(V_O + H) near the interface of GaN(0001) with overlying Al2O3, 1.1 Å into the amorphous Al2O3 from interface 2, the N face, (000-1), of GaN against Al2O3 | DFT-HSE06 (remark: one site in one model; the defect moves or rebonds away from this site; a lower structure may be missing; the passivant doesn't stay bonded at the defect; its depth differs with its charge; includes a wider rearrangement of the stack; not checked against measurements) | H binding energy (positive if bound) relative to interstitial H 5.1 Å into amorphous Al2O3, Fermi level at the VBM of GaN: -1.88 eV | E_B for H relative to H_i 5.1 Å into a-Al2O3 (E_F at GaN midgap, E_B > 0 bound): -1.88 eV